Simulation summary

## CdZn2S2Te (11-20) surface in No. 156, 4.1 Å thick film
r²SCAN results
surface energy: 0.28 J/m²

## W2MoCo3 (110) surface in No. 25, 6.4 Å thick film
PET-OMat-S (machine-learned potential) results
surface energy: 2.52 J/m²

## Mg3SSe2 (010) surface in No. 9, 12.4 Å thick film
PBEsol results
surface energy: 0.56 J/m²

## YCuO3 in Pnma, (100) surface, 6.2 Å film
MACE-MPA-0 (machine-learned potential) results
surface energy: 0.91 J/m²

## Ti5CuAl4 (101) surface in No. 123, 8.3 Å thick film
HSE06 results
remark: doubtful: it includes the strain energy of another functional's geometry
surface energy: 2.25 J/m²

## Pd2Cu2Sn (001) surface in No. 12, 13.6 Å thick film
r2SCAN+SOC results
remark: doubtful: it includes the strain energy of another functional's geometry
surface energy: 1.58 J/m²

## MgLaAg2 (10-10) surface in No. 194, 8.3 Å thick film
TM results
remark: doubtful: it includes the strain energy of another functional's geometry
surface energy: 1.28 J/m²

## AgCu3Al3 (11-20) surface in No. 160, 6.9 Å thick film
EAM (force field) results
surface energy: 1.25 J/m²